First-principles data

gas-phase dissociation TeMe(SMe)⁻ → TeMe + SMe⁻ by ωB97M-V//ωB97X-D3(BJ) (remark: not checked against measurements) -> dissociation energy at 0 K 0.88 eV
gas-phase dissociation Si(nBu)F3⁺ → SiF3 + nBu⁺ (rearranged) by ωB97M-V//ωB97X-D3(BJ) (remark: not checked against measurements) -> dissociation energy at 0 K 0.97 eV